{"formula": "underdense amorphous InGaZnO4 of density 5.24 g/cm³", "case": "O atom (bonded to 1 In, 1 Ga and 1 Zn; 3.19 Å from the defect) at an O vacancy (charge 0; the missing O was bonded to 1 Ga and 2 Zn; nearest metals Ga at 1.6 Å, Zn at 1.7 Å, Zn at 2.1 Å, Zn at 2.9 Å and Ga at 3.0 Å)", "xc": "HSE06 on r2SCAN geometries", "remark": "such values missed their lab check; a learned potential made the glass; includes a lasting rearrangement of the glass", "quadrupole coupling C_Q of ¹⁷O [MHz]": 4.33}
{"formula": "amorphous In-Ga-Zn-O (In:Ga:Zn = 1:4:1)", "case": "O atom (bonded to 3 Ga; 3.63 Å from the defect) at interstitial H (charge -1; as H on metal; nearest metals Ga at 1.6 Å, Ga at 1.7 Å, Ga at 2.9 Å, Ga at 3.1 Å and Ga at 3.2 Å)", "xc": "LAK on r2SCAN geometries", "remark": "such values missed their lab check; a learned potential made the glass; usually not the lowest form at this charge", "quadrupole coupling C_Q of ¹⁷O [MHz]": 4.92}
{"formula": "amorphous ternary oxide containing indium and gallium in a mole ratio of 1 to 1", "case": "O atom (bonded to 2 In and 2 Ga at 1.89 to 2.15 Å), pristine, quenched model 2", "xc": "r2SCAN with semicore states", "remark": "such values missed their lab check; a learned potential made the glass", "quadrupole coupling C_Q of ¹⁷O [MHz]": 1.45}
{"formula": "amorphous In-Ga-Zn-O (In:Ga:Zn = 5:1:3)", "case": "O atom (bonded to 2 In and 1 Zn; to 3 In and 1 Zn without the defect; 1.63 Å from the defect) at interstitial H (charge +1; as a hydroxyl; nearest metals Zn at 2.3 Å, In at 2.6 Å, In at 2.7 Å, In at 2.8 Å and In at 2.9 Å)", "xc": "r2SCAN meta-GGA", "remark": "such values missed their lab check; a learned potential made the glass; the sign means little, as η is near 1", "quadrupole coupling C_Q of ¹⁷O [MHz]": 3.26, "field-gradient asymmetry η": 0.90}
{"formula": "amorphous In-Ga oxide (In:Ga = 3:1)", "case": "O atom (bonded to 4 In; 3.53 Å from the defect) at interstitial H (charge -1; as a hydroxyl; nearest metals In at 2.6 Å, Ga at 2.8 Å, Ga at 2.8 Å, In at 2.9 Å and Ga at 3.0 Å)", "xc": "HSE06 on r2SCAN geometries", "remark": "such values missed their lab check; a learned potential made the glass; it may ionize in a larger cell; metals trap two of the electrons, and in HSE06 such forms are almost never as stable as charge +1", "quadrupole coupling C_Q of ¹⁷O [MHz]": -2.37}
{"formula": "amorphous-phase Ga2O3", "case": "O atom (bonded to 3 Ga; 2.41 Å from the defect) at an O vacancy holding two H (charge +2; as one H on metal and a hydroxyl; the missing O was bonded to 3 Ga; nearest metals Ga at 1.8 Å, Ga at 1.8 Å, Ga at 2.6 Å, Ga at 3.1 Å and Ga at 3.5 Å)", "xc": "LAK on r2SCAN geometries", "remark": "such values missed their lab check; a learned potential made the glass", "quadrupole coupling C_Q of ¹⁷O [MHz]": 5.07}
{"formula": "amorphous In-Ga-Zn oxide (In:Ga:Zn = 1:1:2)", "case": "O atom (bonded to 1 In and 2 Ga; 3.59 Å from the defect) at interstitial H (charge -1; as H on metal; nearest metals Zn at 1.7 Å, Ga at 1.7 Å, Zn at 2.9 Å, Zn at 3.0 Å and In at 3.3 Å)", "xc": "HSE06 on r2SCAN geometries", "remark": "such values missed their lab check; a learned potential made the glass; usually not the lowest form at this charge; includes a lasting rearrangement of the glass; the sign means little, as η is near 1", "quadrupole coupling C_Q of ¹⁷O [MHz]": 4.04}
{"formula": "amorphous In-Ga-Zn-O (In:Ga:Zn = 2:1:2)", "case": "O atom (bonded to 1 In, 1 Ga and 1 Zn; 1.82 Å from the defect) at an O vacancy holding two H (charge +2; as one H on metal and a hydroxyl; the missing O was bonded to 1 In, 1 Ga and 2 Zn; nearest metals Zn at 1.8 Å, Zn at 2.0 Å, Ga at 2.2 Å, In at 2.9 Å and Zn at 3.3 Å)", "xc": "HSE06 on r2SCAN geometries", "remark": "such values missed their lab check; a learned potential made the glass", "quadrupole coupling C_Q of ¹⁷O [MHz]": 3.83}
{"formula": "amorphous In-Ga-Zn oxide (In:Ga:Zn = 2:3:1)", "case": "O atom (bonded to 2 Ga and 1 Zn; 2.98 Å from the defect) at an O vacancy holding two H (charge 0; as two H on metals; the missing O was bonded to 1 In and 2 Ga; nearest metals Ga at 1.8 Å, In at 2.1 Å, Ga at 2.5 Å, Zn at 3.3 Å and Ga at 3.4 Å)", "xc": "LAK on r2SCAN geometries", "remark": "such values missed their lab check; a learned potential made the glass", "quadrupole coupling C_Q of ¹⁷O [MHz]": 5.07}
{"formula": "amorphous In-Ga-Zn-O (In:Ga:Zn = 5:1:6)", "case": "O atom (bonded to 3 In; to 4 In without the defect; 2.69 Å from the defect) at an O vacancy (charge 0; the missing O was bonded to 1 In, 1 Ga and 1 Zn; nearest metals Ga at 1.5 Å, Zn at 1.7 Å, In at 2.4 Å, Zn at 3.2 Å and In at 3.7 Å)", "xc": "LAK on r2SCAN geometries", "remark": "such values missed their lab check; a learned potential made the glass", "quadrupole coupling C_Q of ¹⁷O [MHz]": 4.74}
{"formula": "amorphous In-Ga-Zn-O (In:Ga:Zn = 2:2:1)", "case": "O atom (neighbours Ga at 1.80 Å (which has 4 O), Ga at 1.80 Å (4 O); 2.92 Å from the defect) at interstitial H (charge -1; as H on metal; nearest metals Ga at 1.7 Å, Zn at 1.8 Å, Zn at 2.7 Å, Ga at 3.0 Å and Ga at 3.1 Å)", "xc": "r2SCAN meta-GGA", "remark": "such values missed their lab check; a learned potential made the glass; usually not the lowest form at this charge; the sign means little, as η is near 1", "quadrupole coupling C_Q of ¹⁷O [MHz]": 5.31, "field-gradient asymmetry η": 0.95}
{"formula": "amorphous In-Ga-Zn-O (In:Ga:Zn = 2:1:1)", "case": "O atom (bonded to 2 In and 1 Ga; 3.90 Å from the defect) at interstitial H (charge -1; as a hydroxyl; nearest metals Ga at 2.5 Å, Ga at 2.6 Å, In at 2.8 Å, Ga at 3.1 Å and Ga at 3.1 Å)", "xc": "r2SCAN meta-GGA", "remark": "such values missed their lab check; a learned potential made the glass; it may ionize in a larger cell; metals trap two of the electrons, and in HSE06 such forms are almost never as stable as charge +1; includes a lasting rearrangement of the glass", "quadrupole coupling C_Q of ¹⁷O [MHz]": 5.19, "field-gradient asymmetry η": 0.82}